Calculated properties

Crystal, Symmetry, Case, Functional, Result
rhombohedral Na2SnGeCl6, R3, -1.5% [1-100] uniaxial strain, HSE06+BSE, Eb (lowest direct exciton) 1.076 eV; spectral position of the lowest-energy bright exciton 3.616 eV; index of refraction at 589 nm (excitons included) 2.021
trigonal MgCd2S3, P-3m1, biaxially strained by -1% in the (0001) plane, r²SCAN, softest optical mode frequency at q = 0 (negative if unstable) 79.10 1/cm; lattice thermal conductivity (κxx + κyy + κzz)/3 at room temperature 2.533 W/m-K; in-plane (⊥ c) lattice thermal conductivity at room temperature 2.626 W/m-K; κL along the c axis at room temperature 2.347 W/m-K; mean κ_lat of the monoisotopic crystal at room temperature 2.546 W/m-K